Computed values

Calculations on InCu3O6 (space group Cmmm) with HSE06 yield a cutoff MFP giving half of the total lattice thermal conductivity at room temperature by the BTE with the HSE06 hybrid functional of 105.3 nm, a relative weight of the four-phonon channel in the scattering of phonons that carry heat, from HSE06-based Boltzmann transport at room temperature of 12.3 % and a HSE06 isotope effect P = κ_pure/κ_nat − 1 on the lattice thermal conductivity at room temperature of 0.65 %.

Calculations on MoHfN2 (space group Pnma) with HSE06 yield a cutoff MFP giving half of the total lattice thermal conductivity at room temperature by the BTE with the HSE06 hybrid functional of 51.8 nm and a relative weight of the four-phonon channel in the scattering of phonons that carry heat, from HSE06-based Boltzmann transport at room temperature of 2.5 %.

With HSE06, we obtain for InTiZrN (space group P-3m1) a cutoff MFP giving half of the total lattice thermal conductivity at room temperature by the BTE with the HSE06 hybrid functional of 37.1 nm, a relative weight of the four-phonon channel in the scattering of phonons that carry heat, from HSE06-based Boltzmann transport at room temperature of 7.0 % and a HSE06 isotope effect P = κ_pure/κ_nat − 1 on the lattice thermal conductivity at room temperature of 7.87 %.

Calculations on LuMoO4 (space group C2/c) with HSE06 yield a cutoff MFP giving half of the total lattice thermal conductivity at room temperature by the BTE with the HSE06 hybrid functional of 31.9 nm and a relative weight of the four-phonon channel in the scattering of phonons that carry heat, from HSE06-based Boltzmann transport at room temperature of 5.2 %.